PBEsol run on CoAg(11-20) surface [P-6m2], 5.3 Å film finished: net spin moment = 0.85 μ_B/atom
rev-vdW-DF2 run on InB5N6 [Cm], C substitutional on N (C_N) (site 4 of 4), 16.7% C finished: a-axis length = 4.498 Å, cell length b = 7.717 Å, c-axis length = 6.663 Å, average distance from the dopant site to its 3 nearest neighbors = 1.582 Å, relative change in volume per atom = 3.784 %
r2SCAN run on Y2AlGaO6 [R-3] (remark: doubtful: it includes the strain energy of another functional's geometry) finished: ΔH_mix relative to YAlO3 (R-3c) and YGaO3 (R-3c) = 3.772 meV per atom
PBEsol run on wurtzite cadmium(II) telluride(10-10) surface, 7.9 Å film finished: EA = 3.91 eV; vs measured: CdTe (F-43m): electron affinity 4.28 eV (p-type)
HSE06@PBE run on SnS2 [Fd-3m], (001) surface, 7.8 Å film finished: calculated band-gap energy = 1.93 eV; vs measured: bulk SnS2 (P-3m1): band gap 2.28 eV (single crystal, 300 K, indirect, XPS and IPES)
PET-OMat-S+D3(BJ) (machine-learned potential) run on LiZnP [F-43m], Pb substituting for Li, 1 in 16 finished: energy of substitution = 4.35 eV
PBEsol run on In5GaTe5Se, nanosheet finished: EA = 4.28 eV
PBE run on rh-diindium trioxide, Ge substitutional on In (Ge_In), 1 in 12 finished: energy of substitution = 0.78 eV
PW91 run on CdHgZnSe3(11-20) surface [P3m1], 10.5 Å film finished: IP = 5.56 eV
PBEsol run on NbTaSi2 [Pmm2], Pb substitutional on Ta (Pb_Ta), 1 in 8 finished: density of states within about 0.4 eV of the Fermi energy = 0.458 states/eV per atom
PBE run on ZnSnPAs [R3m] finished: density of states within about 0.2 eV of the Fermi energy = 0.117 states/eV per atom
PBE run on PdAuSn2 [P-3m1], (10-10) surface, 14.6 Å film finished: surface formation energy = 0.70 J m-2
PBE run on Hf2ZrTiO8 [Pm], N substitutional on O (N_O) (site 1 of 8), 1 in 16 (remark: doubtful) finished: largest on-site spin moment = 0.479 Bohr magnetons
PBEsol run on PtNi2(1 1 0) surface [I4/mmm], 9.3 Å film finished: surface formation energy = 2.41 J m-2
PBEsol run on delta′-NbN [P63/mmc], (10-10) surface, 10.2 Å film finished: density of states within about 0.2 eV of the Fermi energy = 0.525 states/eV per atom
PBEsol run on Ba2LaTaO6 [C2/m], (010) surface, 12.1 Å film finished: mean nearest-neighbour (NN) spacing = 2.145 Å, slab thickness d between the centres of the outermost atoms = 11.25 Å, minimum distance between any two atoms = 1.858 Å
PBEsol run on GeSi5C2 [R3m], (11-20) surface, 8.2 Å film finished: surface formation energy = 0.83 J m-2
PET-OMAD-S (machine-learned potential) run on Sc3In2N5(1 0 0) surface [C2/m], 18.6 Å film finished: surface formation energy = 2.84 J m-2
PBEsol run on MgZn2Cd2O5 [Cm] finished: ρ_calc = 5.736 g/cm³, mean nearest-neighbour (NN) spacing = 2.008 Å, a-axis length = 11.22 Å, cell length b = 3.336 Å, c-axis length = 8.240 Å, β (conventional cell) = 120.3 °
vdW-DF-cx run on InSbTe3, nanosheet (remark: doubtful) finished: IP = 5.26 eV
AM05 run on LaNi2As2 [Cmme] finished: density of states within about 0.4 eV of the Fermi energy = 0.484 states/eV per atom
PBE run on 1T-platinum(IV) selenide [P-3m1], nanosheet, 3 layers (remark: doubtful) finished: density of states within about 0.2 eV of the Fermi energy = 0.160 states/eV per atom
r2SCAN+rVV10 run on lanthanum aluminium oxide (LaAlO3) [Cmcm] finished: calculated largest spacing between adjacent energy levels near the Fermi level = 4.884 eV, calculated energy separation between the highest filled and lowest empty states = 4.884 eV; vs measured: LaAlO3 (perovskite, R-3c): band gap 5.6 eV
PET-OMat-S (machine-learned potential) run on Sc3TiN4 [Pm-3m] finished: incompressibility = 204 GPa
PBEsol run on Mg2TiGeO6 [R3] finished: ΔH_f = -2.65 eV atom⁻¹
SevenNet-0 (machine-learned potential) run on WAlN2 [P3m1] finished: incompressibility = 181 GPa
LDA run on MnFePt(11-20) surface [P3m1], 6.4 Å film (remark: doubtful: the differences between the cells may be largely numerical noise or rounding) finished: density of states within about 0.2 eV of the Fermi energy = 1.519 states/eV per atom
revPBE run on wurtzite zinc monoxide, neutral Li interstitial (Li_i), 36-atom cell, Zn-rich (remark: doubtful: it includes the strain energy of another functional's geometry) finished: energy of formation = 0.15 eV
PBE run on rock-salt yttrium monoselenide finished: density of states within about 0.2 eV of the Fermi energy = 0.475 states/eV per atom, average electron speed at the Fermi level = 8.878 10⁵ m/s
PBEsol run on rock-salt SnSb [Fm-3m], (001) surface, 9.1 Å film finished: density of states within about 0.2 eV of the Fermi energy = 0.600 states/eV per atom
PET-OMat-S (machine-learned potential) run on pyrite-type nickel disulphide(0 0 1) surface, 5.5 Å film finished: surface formation energy = 0.21 J m-2
PBEsol run on TiNbO4(0 1 0) surface [Cmmm], 6.8 Å film finished: surface formation energy = 0.61 J m-2